| Crystal | System | Functional | O solute charge from Bader analysis [e] |
|---|---|---|---|
| interstitial O at the (211) twin boundary in C11b WSi2 | most stable site, one solute atom per 0.85 nm² | r²SCAN | -1.53 |